monoclinic GeMoSi5W2 (Cm), under biaxial strain of +2% in the (001) plane
functional: r2SCAN
maximum distance from W to its first-shell neighbors: 2.721 Å
out-of-plane strain normal to (001): -0.662 %

ferberite (iron tungstate) (P2/c), +1% uniaxial strain parallel to [001]
functional: PBEsol
maximum distance from W to its first-shell neighbors: 2.099 Å
average lateral strain: -0.339 %

monoclinic Si6TaWZr (P2), +1.5% uniaxial strain parallel to [010]
functional: PBEsol
maximum distance from W to its first-shell neighbors: 2.806 Å
average lateral strain: -0.284 %

HfTa2W2C5 (Imm2), +1.2% uniaxial strain along [010]
functional: r2SCAN
maximum distance from W to its first-shell neighbors: 2.257 Å
average lateral strain: -0.224 %

orthorhombic O12Re3W (Pmm2)
functional: rVV10
maximum distance from W to its first-shell neighbors: 1.980 Å

monoclinic S2TaTe2W (Cm), +2% uniaxial strain parallel to [010]
functional: r2SCAN+D3(BJ)
maximum distance from W to its first-shell neighbors: 2.741 Å
average lateral strain: -0.367 %

orthorhombic bismuth tungstate (Bi2WO6) (Aea2), -1.6% uniaxial strain parallel to [001]
functional: PBEsol
maximum distance from W to its first-shell neighbors: 1.870 Å
average lateral strain: 0.292 %

monoclinic MoSi4W (C2/m), under biaxial strain of +0.75% in the (001) plane
functional: PBE
maximum distance from W to its first-shell neighbors: 2.654 Å
out-of-plane strain normal to (001): -0.338 %

orthorhombic VW3 (Cmmm), under biaxial strain of +1.6% in the (010) plane
functional: r2SCAN
maximum distance from W to its first-shell neighbors: 3.177 Å
out-of-plane strain normal to (010): -1.516 %

WMoO6 (Pmm2), -4.5% biaxial strain in the (001) plane
functional: PBEsol
maximum distance from W to its first-shell neighbors: 1.858 Å
out-of-plane strain normal to (001): 7.704 %

orthorhombic MoP3TaW (Amm2)
functional: PBEsol
maximum distance from W to its first-shell neighbors: 2.464 Å

monoclinic Ru5Ta3W2 (P2/m), under 8 GPa pressure
functional: PBE
maximum distance from W to its first-shell neighbors: 2.970 Å
volume change: -2.782 %

monoclinic C2MoO2W (Cm), +1% uniaxial strain parallel to [010]
functional: PBE+D3(BJ)
maximum distance from W to its first-shell neighbors: 2.130 Å
average lateral strain: -0.086 %

monoclinic ReSe4W (P2_1/m), under 2 GPa pressure
functional: PBE+D3(BJ)
maximum distance from W to its first-shell neighbors: 2.784 Å
volume change: -3.600 %

monoclinic Mo2S3Se5W2 (Pm), under biaxial strain of +2.4% in the (001) plane
functional: PBE+D3(BJ)
maximum distance from W to its first-shell neighbors: 2.553 Å
out-of-plane strain normal to (001): -0.892 %

monoclinic Se4SnW (P2/m), under 1 GPa pressure
functional: rev-vdW-DF2
maximum distance from W to its first-shell neighbors: 2.572 Å
volume change: -2.613 %

orthorhombic MoSe8W3 (Imm2), under biaxial strain of +2% in the (010) plane
functional: PBE+D3(BJ)
maximum distance from W to its first-shell neighbors: 2.549 Å
out-of-plane strain normal to (010): -0.756 %

orthorhombic Cr2Si6W (C222), under biaxial strain of +1% in the (001) plane
functional: PBEsol
maximum distance from W to its first-shell neighbors: 2.605 Å
out-of-plane strain normal to (001): -0.536 %

monoclinic Mo2TaW (P2/m), under biaxial strain of +1% in the (001) plane
functional: PBE
maximum distance from W to its first-shell neighbors: 2.814 Å
out-of-plane strain normal to (001): -0.899 %

orthorhombic O4TiW (Cmmm), +0.8% uniaxial strain parallel to [010]
functional: PBEsol
maximum distance from W to its first-shell neighbors: 2.023 Å
average lateral strain: -0.149 %

W2MoO9 (Cmmm), -1% biaxial strain in the (010) plane
functional: PBE
maximum distance from W to its first-shell neighbors: 1.921 Å
out-of-plane strain normal to (010): 0.322 %

orthorhombic AgW2 (Fmmm), -0.75% uniaxial strain parallel to [100]
functional: PBE
maximum distance from W to its first-shell neighbors: 3.291 Å
average lateral strain: 0.336 %

orthorhombic GeSi9W5 (Fmm2), -2.4% uniaxial strain parallel to [010]
functional: PBE
maximum distance from W to its first-shell neighbors: 2.684 Å
average lateral strain: 0.353 %

monoclinic Mo2SeTe7W2 (Pm), under biaxial strain of -1% in the (001) plane
functional: PBE+D3(BJ)
maximum distance from W to its first-shell neighbors: 2.827 Å
out-of-plane strain normal to (001): 1.869 %